Q: What does r2SCAN give for Ta3Ru (Fm-3m)?
A: The formation enthalpy is -0.2 eV per atom.

Q: What does r2SCAN give for Ti3C2Se (P6_3/mmc)?
A: The B0 is 195 GPa.

Q: What does r2SCAN give for ZnAs2 (110) (C2/c)?
A: The specific surface energy is 0.6 J/m^2.

Task: estimate the r2SCAN result for Sc2Tc3Ru (P6_3/mmc).
Answer: average volume per atom 17 A^3/atom

Task: estimate the r2SCAN result for RbTe2O6 (C2/m).
Answer: ρ_calc 5.37 g/cm³, decomposition energy ΔEd (compound minus competing phases) -17 meV per atom and cohesive energy 3.75 eV per atom

Task: estimate the r2SCAN+U result for LiFeO2 (Pna21).
Answer: average volume per atom 11 A^3/atom

Q: What does r2SCAN give for GaGeCN (P3m1) (temperature: 300)?
A: The lattice thermal conductivity along the most conductive direction at 300 K (BTE, r2SCAN) is 187.61 W/m·K, the average lattice thermal conductivity κL at 300 K without isotope scattering (Boltzmann transport equation, r2SCAN) is 260.24 W/m·K, the four-phonon scattering fraction for heat-carrying modes at 300 K from the Boltzmann transport equation with r2SCAN is 2.9 %, the Λ at κ_cum/κL = 0.5 (r2SCAN phonon BTE, 300 K) is 457.2 nm, the BTE-calculated LTC along the a axis at 300 K using r2SCAN is 187.61 W/m·K and the κL along b at 300 K (r2SCAN, phonon BTE) is 187.61 W/m·K.

Task: estimate the derived from HSE06, and from the Bethe-Salpeter equation (on r2SCAN's bands, from G0W0's gap), with any spin-orbit correction result for Rb5Na2Er3(IO3)F15 (P3m1) (gap: G0W0).
Answer: first bright exciton energy with spin-orbit correction 5.78 eV

Q: What does r2SCAN give for Ti8C5 (R-3m)?
A: The formation enthalpy is -0.8 eV per atom.

Q: What does AMSET without the carriers' screening of phonons (r2SCAN's bands fitted to HSE06's, with spin-orbit coupling) give for Bi4CuRh4SnIr3Te3Se8 (R3) (temperature: 600, bands: hse06, carriers: electrons, doping: 19)?
A: The electron mobility at 600 K (AMSET) is 68 cm²/(V s), the electron drift mobility along the second-best axis at T = 600 K from AMSET is 60 cm²/(V s), the relative contribution of polar optical phonons to electron scattering in the pure crystal at 600 K is 94 %, the intrinsic electron–polar-phonon scattering rate at 600 K is 32.2 per ps, the AMSET-calculated mobility at 600 K for an electron concentration of 10¹⁹ cm⁻³ is 61 cm²/(V s) and the electrical conductivity at an electron concentration of 10¹⁹ cm⁻³ and 600 K (AMSET) is 99 S/cm.

Q: What does r2SCAN give for Ta2Zn3Al14Ge (P21/m)?
A: The width of the photon-energy interval showing hyperbolic behaviour is 0.00 eV, the CIELAB chroma C*ab is 1, the L* value is 89, the CIELAB a* is 0.00, the CIE b* is 1 and the minimum plasma energy over polarizations is 2.08 eV.

Q: What does r2SCAN give for Heusler Co2TaAl?
A: The shear modulus G is 121 GPa and the E is 305 GPa.

Task: estimate the r2SCAN+rVV10 result for rutile NbO2 (101).
Answer: specific surface energy 1.3 J/m^2

Q: What does r2SCAN+rVV10 give for Cs2Hf(O2)F4 (C2)?
A: The ρ_calc is 5.19 g/cm³, the decomposition energy ΔEd (compound minus competing phases) is 146 meV per atom and the cohesive energy is 4.98 eV per atom.

Q: What does r2SCAN+rVV10 give for Pb4MgSeS4 (I4/m)?
A: The formation enthalpy is -0.8 eV per atom.

Q: What does a learned potential, quasi-harmonic to first order, on a structure that the potential relaxed and DFT didn't give for cubic CoO (Fm-3m)?
A: The direction-averaged linear CTE at 300 K (MLIP) is 10.0 ppm/K, the mean αL (ML potential, 300–1000 K) is 11.4 ppm/K, the MLIP-predicted mode-averaged Gruneisen parameter at T = 300 K is 1.55, the αV KT (300 K, ML potential) is 5.63 MPa/K, the MLIP-predicted coefficient of thermal expansion αa at 300 K is 10.0 ppm/K and the coefficient of thermal expansion in the b direction at 300 K calculated with a machine learning interatomic potential is 10.0 ppm/K.
In the lab, CoO (Fm-3m) shows a linear thermal expansion coefficient of 15 10⁻⁶/K (298 to 623 K) and a Grüneisen parameter of 2.156 (rock salt, single crystal, 295 K, ultrasonic pulse).

Task: estimate the r2SCAN+rVV10 result for Tl2CaSe2 (R-3m).
Answer: magnetic moment 0.0 Bohr magnetons per atom

Q: What does r2SCAN give for Ca2Nb2O7 (Cc)?
A: The static relative permittivity is 100.
Experimentally, Ca2Nb2O7 (P21) has a static permittivity of 45 (298 K, approximate, at 50 MHz).

Task: estimate the derived from displacements and Berry phases for the dielectric response (r2SCAN+U) result for La2Cu2O5 (Pbam).
Answer: lowest polar transverse optical phonon frequency ωTO 94 cm^-1

Q: What does the bands' velocities (r2SCAN, with PBEsol's spin-orbit correction) give for Zr2CI2 (P-3m1) (spin-orbit: if heavy)?
A: The unscreened free-carrier plasma energy (r2SCAN meta-GGA, any SOC correction included) is 1.69 eV.

Task: estimate the r2SCAN+rVV10 result for Mg2Zn3(Br3)2(OH)8 (P-1).
Answer: formation enthalpy -1.3 eV per atom

Q: What does r2SCAN+rVV10 give for HgCd2SeS2 (Imm2)?
A: The formation enthalpy is -0.6 eV per atom.

Task: estimate the r2SCAN+rVV10 result for TaRuBi (F-43m).
Answer: formation enthalpy -0.1 eV per atom

Task: estimate the phonons alone in r2SCAN, at 300 K result for La2MgSi2S2 (R-3m) (spin-orbit: if heavy).
Answer: resistivity due to phonon scattering at 300 K, calculated with the r2SCAN functional and any correction for spin-orbit interaction 27.51 μΩ·cm and electron MFP at 300 K (r²SCAN, incl. SOC correction if any) 10.6 nm